Simulation summary

Compound & Space group & Method & Result \\
\hline
GaAlSb2 & Pmm2, orthorhombic & SOGGA11 & calculated smallest direct gap 0.597 eV \\
PbCdTe2 & P4/mmm & BEEF-vdW & density of states within about 0.2 eV of the Fermi level 0.372 states/eV per atom \\